Computed values

When the reaction Si3H8(g) → Si3H7* + H* (dissociative adsorption) at two bonded surface atoms (bare Si and bare Si) on otherwise H-covered Si(110) (1.25 nm² cell) is calculated with r2SCAN+rVV10 (remark: this method missed its lab check on barriers), the reaction barrier with respect to the adsorbed initial state is 0.40 eV, the relative energy of the TS (separated reactants = 0) is -0.24 eV, the ΔE‡_rev is 2.28 eV and the effective barrier (largest climb from any state to a later one along the reaction path) is 0.40 eV.